First-principles data

YGe$_{1-x}$Ga$_x$ (x = 0.767) (Cmcm, #63), configurationally random alloy; DFT (r2SCAN); mean abs. μ$_{spin}$ in Y spheres 0.12 μB
(V$_x$Al$_{1-x}$)$_2$O$_3$ (x = 0.625) (C2/c, #15), configurationally random alloy; r2SCAN+U; mean abs. μ$_{spin}$ in V spheres 1.46 μB
TiAlO3 (P-1), random alloy; r2SCAN+U; mean abs. μ$_{spin}$ in Ti spheres 0.58 μB
(Lu$_x$Gd$_{1-x}$)$_2$O$_3$ (x = 0.375) (Ia$\bar{3}$, #206), configurationally random alloy; DFT (r2SCAN); mean abs. μ$_{spin}$ in Gd spheres 6.84 μB